Simulation summary

Sc3CoAl3Sn2 in P-62m; MACE-MPA-0 (machine-learned potential); formation energy per atom: -0.6 eV atom⁻¹
Cs2NbOF5 in I4mm; r2SCAN+D3(BJ)-ATM (remark: without LO-TO splitting); top zone-centre optical mode: 892 cm^-1